First-principles data

near-interfacial V_O center in the Al2O3 (amorphous)/β-Ga2O3(-201) stack, layer: amorphous Al2O3, distance from interface 2: 1.0 Å, bonded atoms: 3 Al by TASK (remark: one site in one model; one charge is only metastable; a lower structure may be missing; the same calculation in HSE06 missed its lab check) -> charge transition level (CTL) +2/+1 with the β-Ga2O3 VBM set to zero 4.42 eV